compound & symmetry & case & functional & remark & result \\
\hline
monoclinic InGa2AlP2As2 & No. 8 & - & evGW0@r2SCAN & - & calculated bandgap energy 1.94 eV \\
monoclinic ZrNbPd2Ga2 & No. 6 & - & DFT-HSE06 & - & V/N 16.2 A^3/atom \\
trigonal Rh2Al2Sn & No. 164 & - & DFT-r2SCAN & - & frequency of the lowest Γ-point optical mode (negative values denote imaginary frequencies) 124.0 cm-1 \\
monoclinic YK2BiSeS3 & No. 6 & - & DFT-r2SCAN & - & frequency of the lowest Γ-point optical mode (negative values denote imaginary frequencies) 44.20 cm-1; orientationally averaged electronic relative permittivity ε_r,∞ 5.636; directionally averaged long-wavelength refractive index 2.374 \\
trigonal PdNiAgIn2 & No. 156 & at 4 GPa & DFT-PBEsol & - & ρ × λ parallel to the c axis 10.88 10⁻¹⁶ Ω m² \\
orthorhombic Sr3Ga2SnGe & No. 44 & - & DFT-PBEsol & - & elastic-constant Debye temperature T_D 264.3 K \\
tetragonal W4Cu & No. 139 & - & DFT-HSE06 & - & calculated bandgap energy 0.00 eV \\
trigonal Se & - & +1.12% shear strain between [0001] and [1-100] & DFT (LDA) & doubtful: it relaxed to a cell whose proportions differ from the given one's by over 8% & energy difference ΔE with respect to the unstrained lattice 0.376 meV/atom; shear stress σ_s 0.569 GPa \\
tetragonal CuNiBi2In8 & No. 139 & - & DFT-PBEsol & - & electronic density of states near the Fermi level (within about 0.4 eV) 0.447 states/eV per atom; G_Hill 14.02 GPa; Hill-averaged Young's modulus 38.73 GPa; highest zone-center phonon frequency of the computed cell 177.1 cm-1; ΔH_mix relative to NiBiIn4 (P4/mmm) and CuBiIn4 (P4/mmm) 0.018 meV/atom; Voigt-Reuss-Hill Poisson ratio ν_VRH 0.381 \\
MgZn2Se3 & I-4m2 & -1% biaxial strain in the (001) plane & DFT-PBEsol & without LO-TO splitting & maximum zone-center phonon frequency (no LO-TO splitting) 326 cm-1 \\
HfZrSi2As2 & P4mm & on the lattice of HfZrGe2As2 & DFT-r2SCAN & - & orientationally averaged unscreened plasma frequency 4.902 eV; ω_p (basal plane) 5.739 eV; c-axis Drude plasma frequency 2.494 eV; ρ × λ (directional average) 15.61 10⁻¹⁶ Ω m²; ρλ perpendicular to the c-axis 11.57 10⁻¹⁶ Ω m²; ρ × λ parallel to the c axis 51.62 10⁻¹⁶ Ω m² \\
Fr2CaCl4 & I4/mmm & - & DFT-PBEsol & - & frequency of the lowest Γ-point optical mode (negative values denote imaginary frequencies) 29.94 cm-1 \\